crystal, symmetry, system, method, result
CaPtP6 (calcium platinum phosphide), "C2/m, monoclinic", -, MS2, calculated band gap 0.53 eV
BaSrY2O5 (barium strontium yttrium oxide), "P-1, triclinic", +1.5% isotropic strain within the (001) plane, r2SCAN meta-GGA, longest distance from Y to its first shell of neighbours 2.463 Å; strain normal to the (001) plane -1.440 %